Simulation summary

Fe3SnAl2 in P4/mmm, no. 123 by HSE03 (remark: doubtful) => V/N 15.5 Å³ per atom
MgPd5 in Cmmm, -1.2% biaxial strain in the (001) plane by PBEsol => density of electronic states g(E) within roughly 0.2 eV on either side of the Fermi level 1.017 states/eV per atom, strain energy Es 2.172 meV atom⁻¹, average in-plane stress (tensile positive) -2.130 GPa